{"formula": "Al2CuSc3", "case": "(101)-oriented slab, about 12 Å thick ({310} on the underlying cubic axes), with In for the outermost Al", "xc": "hybrid DFT (HSE06)", "density of states within about 0.2 eV of the Fermi level [states/eV per atom]": 0.372}
{"formula": "HfTi5Ga6", "sg": "Immm", "case": "(001) surface, 17.9 Å film", "xc": "DFT (PBEsol)", "density of states within about 0.2 eV of the Fermi level [states/eV per atom]": 0.804}
{"formula": "Sn2SrZn2", "sg": "#11", "case": "(100) face, 18.7 Å film", "xc": "hybrid DFT (HSE06)", "density of states within about 0.2 eV of the Fermi level [states/eV per atom]": 0.184}
{"formula": "tungsten mononitride (WN)", "sg": "#221", "case": "(110) face, 3.9 Å film", "xc": "hybrid DFT (HSE06)", "density of states within about 0.2 eV of the Fermi level [states/eV per atom]": 0.463}
{"formula": "TiPdNiAu", "case": "(100) film, about 8 Å thick, with Cd for the outermost Au", "xc": "DFT (r2SCAN)", "remark": "doubtful: the cells may be in different spin or electronic states, so their differences needn't come from the stated change", "density of states within about 0.2 eV of the Fermi level [states/eV per atom]": 0.628}
{"formula": "MgPd5Zn2", "sg": "I4/mmm", "case": "(100) surface, 8.2 Å film", "xc": "hybrid DFT (HSE06)", "density of states within about 0.2 eV of the Fermi level [states/eV per atom]": 0.152}
{"formula": "NbSbTi2", "sg": "#123", "case": "(110) face, 12.2 Å film", "xc": "DFT (r2SCAN)", "density of states within about 0.2 eV of the Fermi level [states/eV per atom]": 0.817}
{"formula": "AgAuZr2", "sg": "#139", "xc": "HISS", "density of states within about 0.2 eV of the Fermi level [states/eV per atom]": 0.862, "mean Fermi velocity [10⁵ m/s]": 5.681}
{"formula": "CaY2As2", "sg": "P4/mbm", "case": "(100) surface, 11.6 Å film", "xc": "r2SCAN+SOC", "density of states within about 0.2 eV of the Fermi level [states/eV per atom]": 0.330}
{"formula": "BaMnFeAs2", "sg": "I-4m2", "case": "(100) surface, 3.9 Å film", "xc": "hybrid DFT (HSE06)", "density of states within about 0.2 eV of the Fermi level [states/eV per atom]": 0.130, "spin polarisation near the Fermi level [%]": 100, "largest spin moment on one atom [μB]": 4.158}
{"formula": "Ag5Pt2", "case": "(100)-oriented slab, about 9 Å thick ({310} on the underlying cubic axes)", "xc": "v2-sregTM", "remark": "doubtful", "density of states within about 0.2 eV of the Fermi level [states/eV per atom]": 0.289}
{"formula": "CuNi", "case": "(001)-oriented slab, about 12 Å thick, with Ru for the outermost Cu", "xc": "DFT (r2SCAN)", "density of states within about 0.2 eV of the Fermi level [states/eV per atom]": 0.809, "spin polarisation near the Fermi level [%]": -57.74, "largest spin moment on one atom [μB]": 1.965}
{"formula": "PtV2", "sg": "#139", "xc": "GAM", "density of states within about 0.2 eV of the Fermi level [states/eV per atom]": 1.209, "mean Fermi velocity [10⁵ m/s]": 2.704}
{"formula": "F6MoNa", "sg": "#225", "case": "(001) face, 12.6 Å film", "xc": "DFT (r2SCAN)", "density of states within about 0.2 eV of the Fermi level [states/eV per atom]": 0.370, "spin polarisation near the Fermi level [%]": 100, "largest spin moment on one atom [μB]": 0.674}
{"formula": "RuIrCuAl", "sg": "P4mm", "case": "(110) surface, 4.0 Å film", "xc": "DFT (r2SCAN)", "density of states within about 0.2 eV of the Fermi level [states/eV per atom]": 1.098}
{"formula": "Ag2Pt", "sg": "#164", "case": "(10-11) face, 11.4 Å film", "xc": "DFT (r2SCAN)", "density of states within about 0.2 eV of the Fermi level [states/eV per atom]": 0.368}